## bixbyite indium sesquioxide (space group Ia3̄), (V_O + C_O) complex, charge +1, spin 1/2, about C1 symmetry, nucleus: O with 4 In at 2.12 to 2.26 Å, 2.92 Å from the atom with the most spin
HSE06 results
remark: this charge is never the stable one
¹⁷O HFC principal value Aii (lowest in magnitude): -17.5 MHz
intermediate-magnitude principal value of the ¹⁷O hyperfine tensor: -18.6 MHz
¹⁷O principal hyperfine coupling constant (largest in magnitude): -44.2 MHz
core correction A1c to the ¹⁷O Fermi-contact hyperfine coupling: 6.56 MHz

## α-aluminium oxide, (Hᵢ + N_O) complex, charge -1, spin 1/2, about C1 symmetry, nucleus: O with 4 Al at 1.85 to 1.94 Å and 1 H at 2.03 Å, 2.03 Å from the atom with the most spin
HSE06 results
remark: this charge is never the stable one
¹⁷O HFC principal value Aii (lowest in magnitude): -31.8 MHz
intermediate-magnitude principal value of the ¹⁷O hyperfine tensor: -31.8 MHz
¹⁷O principal hyperfine coupling constant (largest in magnitude): -59.5 MHz
core correction A1c to the ¹⁷O Fermi-contact hyperfine coupling: 6.77 MHz